Calculated properties

- Y6P5S (No. 12): DFT (r2SCAN) states at the Fermi level per eV per atom of its element (Y 4d) 0.25, states at the Fermi level per eV per atom of its element (P 3p) 0.055, states at the Fermi level per eV per atom of its element (S 3p) 0.036
- Ni2ZnGa4 (R-3m): DFT (r2SCAN) states at the Fermi level per eV per atom of its element (Ni 3d) 0.42, states at the Fermi level per eV per atom of its element (Zn 3d) 0.009, states at the Fermi level per eV per atom of its element (Ga 4s) 0.058, states at the Fermi level per eV per atom of its element (Ga 4p) 0.38